DFT results

a 3-atom Pt cluster on β-Si3N4(10-10) with 4.5 NH2 and 4.5 NH per nm², unreacted with the surface / DFT-PBEsol (remark: the same calculation in r2SCAN+rVV10 missed its lab check; may include a change of the surface itself) / relative energy of the upright or heaped isomer with respect to the flat-lying isomer: 0.38 eV
ordered Ga0.25Al0.75P [P-43m], fluorine substituting for phosphorus, alloy with an ordered atomic arrangement / r2SCAN with HSE06 band edges / 0–0 transition energy for hole capture starting from charge state +1: 1.16 eV / relaxation energy for hole capture in charge state +1: 0.60 eV / average phonon energy for hole capture in charge state +1: 27 meV / lower bound to the Huang-Rhys S factor for hole capture at a centre in charge state +1: 22.3 / classical barrier ΔE_b for non-radiative hole capture in the +1 charge state: 0.14 eV / emission FWHM at 300 K for hole capture in charge state +1: 0.43 eV